Task: estimate the DFT (r2SCAN) result for Cl trapped at a vacancy of Nb in NbN (space group P-6m2) (Cl next to 6 N and 8 Nb).
Answer: shortest Cl-N interatomic distance 2.41 Å, shortest Cl-Nb interatomic distance 2.55 Å and Cl–vacancy distance (vacancy on the nearest ideal Nb site) 0.24 Å